Computed values

NiZnAs2O7 in P21/c, no. 14; HSE; calculated VBM–CBM gap: 4.16 eV
SrO2 in Pnma; HSE; calculated VBM–CBM gap: 4.25 eV
Sc2Sr2Si2O in I4/mmm, no. 139; HSE; calculated VBM–CBM gap: 0.00 eV
ordered Tl2Te0.5Se2.5 in I4/m, no. 87; HSE; calculated VBM–CBM gap: 0.00 eV
K2PtCl4F2 in I4/mmm; HSE; calculated VBM–CBM gap: 3.34 eV
TlNaGeF6 in P312, no. 149; HSE; calculated VBM–CBM gap: 6.27 eV
sodium hydroxide (NaOH) in Pbcm, no. 57; HSE; calculated VBM–CBM gap: 5.38 eV
thallium tungstate (Tl2WO4) in P-3m1, no. 164; HSE; calculated VBM–CBM gap: 4.19 eV
Zn3Ru2Y2 in C2/m, no. 12; r²SCAN; calculated VBM–CBM gap: 0.00 eV
AgMgS2O8 in C2/m, no. 12; HSE; calculated VBM–CBM gap: 1.54 eV
TbH2I in R-3m; HSE (remark: 4f levels left out); calculated VBM–CBM gap: 2.27 eV
CdV2O9P2 in Pnma, no. 62; HSE; calculated VBM–CBM gap: 2.61 eV
ErKFr2Cl6 in Fm-3m, no. 225; HSE (remark: 4f levels left out); calculated VBM–CBM gap: 6.42 eV
Re3Na2S6 in C2/c, no. 15; r²SCAN; calculated VBM–CBM gap: 1.69 eV
C3H10CaCl2N2O4 in P-1, no. 2; HSE; calculated VBM–CBM gap: 6.68 eV
gadolinium scandate (GdScO3) in R-3, no. 148; HSE; calculated VBM–CBM gap: 5.99 eV
AuAgY2Se4 in P-6m2, no. 187; r2SCAN+rVV10; calculated VBM–CBM gap: 1.73 eV
RuPuSr2O6 in P21/c, no. 14; HSE; calculated VBM–CBM gap: 1.32 eV
UNa2GeSe4 in P2/m, no. 10; HSE; calculated VBM–CBM gap: 1.81 eV
Cu2YRbSb2 in P-3m1, no. 164; r2SCAN+rVV10; calculated VBM–CBM gap: 0.00 eV
NdIBr2 in C2/m, no. 12; HSE (remark: 4f levels left out); calculated VBM–CBM gap: 3.97 eV
Pd15Fe4V in P4/mmm, no. 123; r²SCAN; calculated VBM–CBM gap: 0.00 eV
TaMn2S6 in C2/m, no. 12; HSE; calculated VBM–CBM gap: 0.00 eV
chalcopyrite MgGeSb2; HSE; calculated VBM–CBM gap: 1.00 eV
NiMgGeO4 in Imma, no. 74; HSE; calculated VBM–CBM gap: 3.62 eV
Na3ScRh2O6 in C2/m; HSE; calculated VBM–CBM gap: 3.51 eV
Sc5AgS8 in F-43m, no. 216; HSE; calculated VBM–CBM gap: 2.41 eV
C38H38O2 in P-1, no. 2; HSE; calculated VBM–CBM gap: 1.94 eV
BaGe2 in Pnma; HSE; calculated VBM–CBM gap: 0.99 eV [expt.: band gap 1.0 eV (orthorhombic)]
Au3Sb in Cmcm; HSE; calculated VBM–CBM gap: 0.00 eV
AuYBaSi3 in Fmmm, no. 69; r²SCAN; calculated VBM–CBM gap: 0.00 eV
GaNiCsF6 in P312, no. 149; HSE; calculated VBM–CBM gap: 6.48 eV